DFT results

| Crystal | Symmetry | System | Functional | Remark | Result |
|---|---|---|---|---|---|
| beta-Si3N4 | P6_3/m | hafnium incorporated on the silicon sublattice, net spin 1 μB at charge -1 and 0 μB at charge -2 | DD-r2SCAN | such values missed their lab check | emission width at 0 K (hole capture at charge -2) 0.77 eV |
| a-TiO2 (4.1 OH/nm²) | - | reaction O-H* + MoO2Cl2 → O-MoO2Cl* + HCl at a full inhibitor layer of 3-hexyne (bound by hexyne + H* → C6H11*; 2.7 per nm²), less one molecule per cell,, 1.46 nm² cell | HSE06-D3(BJ)//r2SCAN+rVV10 | not checked against measurements; one patch of a glass that a learned potential made; the separated products may be too high | reaction energy (from the separated reactants to the separated products) -0.62 eV |
| PbTaS2 | P6_3/mmc | r2SCAN structure | PBEsol + Boltzmann transport with a constant mean free path | not checked against measurements | transverse orbital magnetoresistance Δρ/ρ (averaged over three axes, with field times mean free path at 100 T nm) 0.97 %; transverse orbital magnetoresistance Δρ/ρ (averaged over three axes, with field times mean free path at 1000 T nm) 20 %; longitudinal orbital magnetoresistance Δρ/ρ (averaged over three axes, with field times mean free path at 100 T nm) 0.44 %; longitudinal orbital magnetoresistance Δρ/ρ (averaged over three axes, with field times mean free path at 1000 T nm) 5.6 % |
| SF6 on a Si(100)-(2×1) slab whose dimer atoms each carry one Cl | - | coverage 0.85 per nm², intact | HSE06-D3//r2SCAN+rVV10 | not checked against measurements | adsorption energy (negative if bound) -0.17 eV |
| a-HfO2 (6.7 OH/nm²) | - | surface Hf atom (bonded to 6 O, and to N of the adsorbate; 1.4 Å below the adsorbate-free surface's top heavy atom) beside intact adsorbed ZrCp(NMe2)3, coverage 0.84 per nm² | PBEsol ΔSCF on r2SCAN+rVV10 geometries | its lab check passed, but had no case like this; one small patch, and a learned potential made the glass; its calibration, in a metal, may not carry over; a bond of the surface opens; less sure for a transition metal in a compound | core-level Hf 4f7/2 binding energy (from the vacuum level of the adsorbate-free surface, calibrated to one measured line) 20.68 eV |
| α-cristobalite SiO2(101) with 4.9 single silanols per nm² | - | reaction O-SiMe2(NMe2)* + H → O-SiMe2(NMeCH2)* + H2 (hydrogen abstraction by a radical; following O-H* + SiMe2(NMe2)2 → O-SiMe2(NMe2)* + HNMe2; the grafted Si is bonded to one O of the surface), 1.63 nm² cell | r2SCAN+rVV10 | not checked against measurements | adsorption energy before reaction (negative if bound) -0.05 eV; reaction energy (from the separated reactants to the separated products) -0.46 eV; reaction energy (from the separated reactants to the adsorbed products, before desorption) -0.48 eV; desorption energy of the gaseous product 0.03 eV |
| CuAl2 | I4/mcm | N_i migration | r2SCAN+rVV10 on rescaled r2SCAN geometries | not checked against measurements | migration barrier for diffusion along [001] (without zero-point energy) 1.78 eV; migration barrier for diffusion along [001] (with zero-point energy from r2SCAN) 1.74 eV |
| IrSi | Pnma | neutral silicon vacancy, removed Si referred to the pure element | DFT (r2SCAN) | not checked against measurements | formation energy 3.52 eV |
| amorphous phase of In-Ga-Zn-O with 1:1:2 cation stoichiometry | - | Zn atom (bonded to 4 O; 2.32 Å from the defect) at interstitial H (charge -1; as a hydroxyl; nearest metals Zn at 2.3 Å, Zn at 2.5 Å, Zn at 2.6 Å, In at 2.9 Å and Zn at 2.9 Å) | DFT (r2SCAN) | not checked against measurements; a learned potential made the glass; it may ionize in a larger cell; metals trap two of the electrons, and in HSE06 such forms are almost never as stable as charge +1; includes a lasting rearrangement of the glass; without the cell's charged background, about 0.2 eV higher per unit of positive charge; with the core hole its sign may differ | initial-state Zn 1s binding-energy shift (relative to its element's mean in the defect-free film) 0.07 eV; initial-state Zn 1s binding-energy shift (relative to the same atom without the defect) 0.27 eV |
| the reaction cyclo[CCH(O)CH2CH2CCHCH2CH]* → cyclo[CCH(O)CH2CH2CCHCHCH]* + H* on Rh(111) | - | - | harmonic transition-state theory on r2SCAN+rVV10//rev-vdW-DF2 | the same calculation in rev-vdW-DF2 missed its lab check on barriers; the slab's lower magnetic state isn't used | log10 of the forward rate constant in s⁻¹ (200 °C) 8.6; log10 of the forward rate constant in s⁻¹ (300 °C) 9.3; log10 of the forward rate constant in s⁻¹ (400 °C) 9.9; log10 of the backward rate constant in s⁻¹ (300 °C, per site at unit coverages) 1.4 |
| TaV2 Laves phase | Fd-3m | r2SCAN structure | LAK + Boltzmann transport with a constant mean free path | not checked against measurements | transverse orbital magnetoresistance Δρ/ρ (averaged over three axes, with field times mean free path at 100 T nm) 3.9 %; transverse orbital magnetoresistance Δρ/ρ (averaged over three axes, with field times mean free path at 1000 T nm) 84 %; longitudinal orbital magnetoresistance Δρ/ρ (averaged over three axes, with field times mean free path at 100 T nm) 1.9 %; longitudinal orbital magnetoresistance Δρ/ρ (averaged over three axes, with field times mean free path at 1000 T nm) 28 % |
| clean (110) surface of tungsten | - | bis(tert-butylimido)bis(dimethylamido)molybdenum adsorbed on a full inhibitor layer of (dimethylamino)trimethylsilane (bound by SiMe3(NMe2) → SiC5H14N* + ½ H2; 2.0 per nm²), 1.48 nm² cell | rev-vdW-DF2//r2SCAN+rVV10 | not checked against measurements; its electronic state is in doubt | molecular adsorption energy (negative if bound) -0.60 eV |
| surface reaction CH2C(CH2)NC(CH3)NCCH2(a) → CH3C(N)NC(CH2)CH2(a) + CH2C(a) over Ni-terminated Ni2Si(100) (δ phase, axes b < a < c) | - | - | harmonic transition-state theory on optB88-vdW//rev-vdW-DF2 | the same calculation in rev-vdW-DF2 missed its lab check on barriers | log10 of the forward rate constant in s⁻¹ (200 °C) 0.1; log10 of the forward rate constant in s⁻¹ (300 °C) 2.5; log10 of the forward rate constant in s⁻¹ (400 °C) 4.2; log10 of the backward rate constant in s⁻¹ (300 °C, per site at unit coverages) 1.0 |
| the reaction CH3O* → CH3* + O* on Si-terminated NiSi2(111) | - | - | harmonic transition-state theory on rev-vdW-DF2 | this method missed its lab check on barriers | log10 of the forward rate constant in s⁻¹ (200 °C) -10.0; log10 of the forward rate constant in s⁻¹ (300 °C) -5.8; log10 of the forward rate constant in s⁻¹ (400 °C) -2.9; log10 of the backward rate constant in s⁻¹ (300 °C, per site at unit coverages) -8.1 |
| symmetric cleavage of gas-phase (CH2SiH3)2 to give CH2SiH3 + CH2SiH3 | - | parent molecule: 1,4-disilabutane | B2GP-PLYP-D3(BJ)//ωB97X-D3(BJ) | not checked against measurements | bond dissociation energy at 0 K 3.45 eV |
| clean a-InGaZnO4 surface | - | etch step COF2(g) → COF (on 1 Ga and 1 O) + F (on 2 Zn) (COF2 breaking its C-F bond), 1.16 nm² cell | r2SCAN+rVV10 | one patch of a glass that a learned potential made; the path starts from an adduct | zero-point correction to the adsorption energy before reaction 0.08 eV |
| reactant complex of the gas-phase ligand exchange SiH3N(CH3)2 + Al(C2H5)3 → SiH2(CH2CH3)(N(CH3)2) + AlH(C2H5)2 | - | singlet | PW6B95-D3(BJ)//ωB97X-D3(BJ) | not checked against measurements | enthalpy at 298 K relative to the separated reactants -90.9 kJ/mol |
| BN | F-43m | carbon interstitial | G0W0@r2SCAN + r2SCAN relaxation energies | a lower state may be missing; the host's gap may be too narrow; not converged with the cell's size; not checked against measurements | transition level above valence band (+2/+1) 1.43 eV; transition level above valence band (+1/0) 2.96 eV; transition level above valence band (0/-1) 4.56 eV |
| 4H-SiC | - | silver interstitial, net spin 1 μB at charge 0 and 0 μB at charge -1, in a metastable form at charge 0 | DD-r2SCAN | one charge is never the lowest (negative U); such barriers missed their lab check, and real ones can be far lower | classical capture barrier from the configuration-coordinate curves (electron capture at charge 0) 0.52 eV; Marcus capture barrier (electron capture at charge 0) 0.34 eV; Marcus capture barrier (hole capture at charge -1) 1.88 eV |
| CH2OH* → CH2* + OH* on Al-terminated γ-TiAl(110) | - | - | harmonic transition-state theory on RPBE//rev-vdW-DF2 | - | log10 of the forward rate constant in s⁻¹ (200 °C) 6.7; log10 of the forward rate constant in s⁻¹ (300 °C) 7.7; log10 of the forward rate constant in s⁻¹ (400 °C) 8.5; log10 of the backward rate constant in s⁻¹ (300 °C, per site at unit coverages) -6.1 |
| ZrNi2Al5 | I4/mmm | (110) top surface, current in that plane and perpendicular to [1-10], single crystal with fully diffuse surfaces | r2SCAN + a Boltzmann size-effect model | not checked against measurements; its bulk resistivity comes from a calculation that missed its lab check | thin-film resistivity at 295 K (5 nm thick) 71.5 μΩ cm; thin-film resistivity at 295 K (10 nm thick) 49.8 μΩ cm; thin-film resistivity at 295 K (20 nm thick) 38.0 μΩ cm |
| gaseous Ir(MeCp)(C2H4)2 | - | name: bis(ethylene)(methylcyclopentadienyl)iridium | ωB97X-D3(BJ) | - | shortest Ir-C distance (center to ligand) 2.102 Å; longest Ir-C distance (center to ligand) 2.270 Å; C2H4-Ir-C2H4 angle 95 degrees; smallest C2H4-Ir-MeCp angle 132 degrees; largest C2H4-Ir-MeCp angle 133 degrees |
| elementary step H2O(ads) + Cl(ads) → HCl(ads) + OH(ads) on CsCl-type RuSi(110) with Ru/Si termination | - | - | harmonic transition-state theory on optB88-vdW//rev-vdW-DF2 | the same calculation in rev-vdW-DF2 missed its lab check on barriers | log10 of the forward rate constant in s⁻¹ (200 °C, per site at unit coverages) 10.0; log10 of the forward rate constant in s⁻¹ (300 °C, per site at unit coverages) 10.6; log10 of the forward rate constant in s⁻¹ (400 °C, per site at unit coverages) 11.1; log10 of the backward rate constant in s⁻¹ (300 °C, per site at unit coverages) 13.1 |
| the first transition state in the aqueous cleavage of the Si-N bond of Si(NH2)3-NHSi(CH3)3 (a cluster model of SiCN) by F⁻ | - | 3 further explicit waters, etchant at 1 mol/L, associative path; at this point: Si-F forms | B3LYP-D4/C-PCM | - | Si-N distance (bond to the leaving group) 1.727 Å; magnitude of the imaginary frequency 147 cm-1; Si-F distance (forming bond) 2.293 Å; angle between the forming bond and the bond to the leaving group 81 degrees |
| aqueous cleavage of the Hf-N bond of Hf(NH2)3-NHHf(NH2)3 (a cluster model of a nitrogen-rich nitride of Hf) by HF | - | 3 further explicit waters, etchant at 1 mol/L, a path on which the metal first binds the new group | PBE0-D3(BJ)/SMD//B3LYP-D4 | this method missed its lab check; includes the metal's uptake of water; the metal may hold too few waters; forms with a further bridge, which can be much lower, were left out | Gibbs energy of the reactant complex relative to the separated reactants (25 °C) -356.7 kJ/mol; Gibbs energy of the first transition state relative to the separated reactants (Hf-F forms, 25 °C) -348.5 kJ/mol; Gibbs energy of the intermediate relative to the separated reactants (with the bond whole and a new group other than water on the metal, 25 °C) -417.8 kJ/mol; Gibbs energy of the second transition state relative to the separated reactants (Hf-N breaks, 25 °C) -374.3 kJ/mol; Gibbs energy of the product complex relative to the separated reactants (25 °C) -384.4 kJ/mol |
| interstitial oxygen in amorphous indium zinc oxide (In:Zn = 1:3) | - | at a site where it rests at charge 0 as a peroxide ion, with O bonded to Zn at 1.99 Å, In at 2.20 Å, In at 2.52 Å, and O bonded to Zn at 1.95 Å, In at 2.14 Å | DD-PBE0 | a learned potential made the glass; not checked against measurements, and a related check on crystals missed; a single hole may be bound too weakly; one site in one model | transition level below conduction band (0/-1) 0.46 eV; transition level below conduction band (-1/-2) 0.98 eV; transition level above valence band (0/-1) 2.39 eV; transition level above valence band (-1/-2) 1.87 eV |
| amorphous Ta2O5 with 4.7 OH per nm² | - | HfCl4 adsorbed on a full inhibitor layer of aniline (bound by aniline + OH* → C6H6N* + H2O; 3.9 per nm²), 1.27 nm² cell, gas at 10 Pa | transition-state theory on HSE06-D3(BJ)//r2SCAN+rVV10 | not checked against measurements; one patch of a glass that a learned potential made; the slab has a lower form; with estimated vibrations | log10 of the equilibrium fractional coverage by the intact molecule, ignoring reactions (250 °C) -6.3 |
| the reaction SiFI* → SiI* + F* on Si-terminated tetragonal WSi2(112) | - | - | harmonic transition-state theory on RPBE//rev-vdW-DF2 | - | log10 of the forward rate constant in s⁻¹ (200 °C) 4.8; log10 of the forward rate constant in s⁻¹ (300 °C) 6.2; log10 of the forward rate constant in s⁻¹ (400 °C) 7.2; log10 of the backward rate constant in s⁻¹ (300 °C, per site at unit coverages) 2.7 |
| single Mo adatom on the Ru(0001) surface whose outermost layer is one-quarter Ir | - | - | r2SCAN+rVV10 | the added element's arrangement is assumed | distance to the nearest Ru atom (at its lowest site) 2.30 Å; height above the clean surface's outermost atom (at its lowest site) 1.73 Å; Bader charge (at its lowest site) 0.60 e; magnitude of its Hirshfeld spin moment (at its lowest site) 0.00 μB |
| homogeneous gas reaction MoO2Br2 + BH3 → MoH(O)(BH2O)Br2 (addition route) | - | - | transition-state theory with Eckart tunneling on CCSD(T)//ωB97X-D3(BJ) | not checked against measurements; in ωB97M-V at 300 °C it's limited by collisions, so only an upper bound; overstated, as the saddle lies below the reactants; may be far slower at low pressure; its basis overbinds saddles with such heavy atoms, so the barrier is probably too low | log10 of the rate constant in cm³ molecule⁻¹ s⁻¹ (100 °C, high-pressure limit) -9.2; log10 of the rate constant in cm³ molecule⁻¹ s⁻¹ (200 °C, high-pressure limit) -9.3; log10 of the rate constant in cm³ molecule⁻¹ s⁻¹ (300 °C, high-pressure limit) -9.7; log10 of the rate constant in cm³ molecule⁻¹ s⁻¹ (400 °C, high-pressure limit) -10.1 |
| C dangling bond on a top-layer C_Si antisite back-bonded to three C atoms near the polar-face SiO2/4H-SiC interface (model 4) | - | 0.9 Å into the 4H-SiC from interface 1, the Si face, (0001), of 4H-SiC against SiO2, total charge 0, reaction: C-H + H2O → C-OH + H2 | DFT (r2SCAN) | one path at one site in one model; not checked against measurements | forward barrier 4.67 eV |
| water attack on SiCl3-Cl with Si–Cl bond rupture in aqueous media | - | 3 further explicit waters, in pure water, associative path | ωB97M-V/C-PCM//B3LYP-D4 | this method missed its lab check | Gibbs energy barrier at 25 °C (largest rise from the reactants or any minimum reached first) 47.8 kJ/mol; log10 of the Eyring rate per bond in s⁻¹ (25 °C, in pure water) 4.4 |